Simulation summary

| compound | space group | case | functional | remark | ionization potential [eV] | experimental value |
|---|---|---|---|---|---|---|
| PAsO4 | - | F substituting for O (site 1 of 3) in a sheet, 1 in 16 | HSE06@PBE | doubtful | 6.47 | - |
| tetragonal LiAlO2(001) surface | #92 | 9.4 Å film | PBEsol+D3 | - | 6.32 | - |
| fluorite CdF2 | Fm-3m | (111) surface, 19.0 Å film | HSE06@PBE | - | 9.96 | CdF2 (Fm-3m): ionisation energy 11.7 eV (photoemission threshold, UPS) |
| alpha-CsCl | Pm-3m | (110) surface, 5.7 Å film | GGA-PBEsol | - | 5.50 | CsCl (Pm-3m): ionisation energy 7.71 eV (photoelectric threshold) |